Simulation summary

Task: estimate the GGA-PBEsol result for a Fe(110) slab (Fm-3m) (slab thickness = 12.0 Å) (remark: doubtful).
Answer: surface energy per unit area 3.60 J m⁻²
In the lab, Fe (phase not stated) shows a mean surface energy of 2.1 J/m² (generally measured just below melting point).